DFT results

[PET-MAD-S 1.6 (machine-learned potential)] ZrWSn2Se4S4 (#2): polycrystalline shear modulus in the Voigt-Reuss-Hill approximation = 22.71 GPa, modulus of elasticity (Hill average) = 56.24 GPa, ω_max(Γ) of the simulation cell = 344.4 cm^-1, Voigt-Reuss-Hill Poisson ratio ν_VRH = 0.238, longitudinal sound velocity vl (polycrystalline) = 3.536 km/s, aggregate shear-wave velocity VS = 2.072 km/s
[MACE-MPA-0 (machine-learned potential)] RuNi3Si8 (Pm-3m): polycrystalline shear modulus in the Voigt-Reuss-Hill approximation = 39.35 GPa, modulus of elasticity (Hill average) = 109.3 GPa, elastic stiffness constant C11 = 199.8 GPa, elastic stiffness constant C12 = 146.1 GPa, elastic stiffness constant C44 = 50.80 GPa, Voigt-Reuss-Hill Poisson ratio ν_VRH = 0.389
[PET-OMAD-S (machine-learned potential)] PdSi (#198): polycrystalline shear modulus in the Voigt-Reuss-Hill approximation = 35.18 GPa, modulus of elasticity (Hill average) = 98.71 GPa, elastic stiffness constant C11 = 212.2 GPa, elastic stiffness constant C12 = 148.6 GPa, elastic stiffness constant C44 = 37.60 GPa, Voigt-Reuss-Hill Poisson ratio ν_VRH = 0.403
[DFT (PBEsol)] MgGeN2 (#160): polycrystalline shear modulus in the Voigt-Reuss-Hill approximation = 69.67 GPa, modulus of elasticity (Hill average) = 178.9 GPa, elastic stiffness constant C11 = 260.4 GPa, elastic stiffness constant C12 = 93.26 GPa, elastic stiffness constant C13 = 59.00 GPa
[MACE-MPA-0 (machine-learned potential)] In4SiGe3O14 (R-3m): polycrystalline shear modulus in the Voigt-Reuss-Hill approximation = 78.87 GPa, modulus of elasticity (Hill average) = 208.5 GPa, ω_max(Γ) of the simulation cell = 781.3 cm^-1, Voigt-Reuss-Hill Poisson ratio ν_VRH = 0.322, longitudinal sound velocity vl (polycrystalline) = 6.751 km/s, aggregate shear-wave velocity VS = 3.461 km/s
[DFT (PBEsol)] α-ThSiO4: polycrystalline shear modulus in the Voigt-Reuss-Hill approximation = 59.87 GPa, modulus of elasticity (Hill average) = 161.4 GPa, elastic stiffness constant C11 = 318.5 GPa, elastic stiffness constant C12 = 50.80 GPa, elastic stiffness constant C13 = 123.6 GPa, elastic stiffness constant C33 = 389.9 GPa
[DFT (PBEsol)] LiBaInSb2 (#119): polycrystalline shear modulus in the Voigt-Reuss-Hill approximation = 17.04 GPa, modulus of elasticity (Hill average) = 44.41 GPa, elastic stiffness constant C11 = 73.35 GPa, elastic stiffness constant C12 = 13.58 GPa, elastic stiffness constant C13 = 26.48 GPa, elastic stiffness constant C33 = 58.76 GPa
[PET-OMat-S (machine-learned potential)] WMoSi2C4 (#156): polycrystalline shear modulus in the Voigt-Reuss-Hill approximation = 55.87 GPa, modulus of elasticity (Hill average) = 154.2 GPa, elastic stiffness constant C11 = 334.7 GPa, elastic stiffness constant C12 = 118.6 GPa, elastic stiffness constant C13 = 147.0 GPa, elastic stiffness constant C33 = 459.3 GPa